Computed values

MnFe3Co3 (space group Fmm2), +2.4% uniaxial strain along [010]
functional: r2SCAN
magnetic moment: 2.48 μ_B/atom

orthorhombic SnTiPb2O6 (space group Pmm2, no. 25)
functional: HSE06
E_f: -1.86 eV/atom